DFT results

Task: estimate the r2SCAN result for TaVO5 (#85).
Answer: theoretical E_gap 2.3 eV